Simulation summary

crystal & system & theory & remark & lg of the uptake rate on TiSi$_{2}$(001) relative to that on SiO$_{2}$, at 150 °C & lg of the uptake rate on TiSi$_{2}$(001) relative to that on SiO$_{2}$, at 250 °C \\
\hline
TiSi$_{2}$(001) (C54, bare) vs. SiO$_{2}$ (amorphous, 4.1 OH/nm²) & initial uptake of (cyclopentadienyl)tris(dimethylamido)hafnium with no inhibitor, precursor pressure at the surface 10 Pa & transition-state theory on optB88-vdW//r2SCAN+rVV10 (no better than guessing on published processes) & r2SCAN+rVV10 missed its lab check on sticking probabilities; first steps on ideal surfaces, not a film's selectivity; one patch of a glass that a learned potential made; the slab has a lower form; this approach missed its lab check on selectivity; uptake on TiSi2(001) may be too high & 0.0 & -0.1 \\